Simulation summary

monoclinic LiNb(AsO4)2 (No. 12) by r2SCAN+rVV10 => cell volume per atom 12 Å³ per atom
PbZrS3 (Pnma) by r2SCAN meta-GGA => formation enthalpy -1.4 eV/atom
V3Cr2OsSi2 (P-4m2) by r2SCAN meta-GGA => formation enthalpy -0.4 eV/atom
beta-SrNH by r2SCAN meta-GGA => cell volume per atom 14 Å³ per atom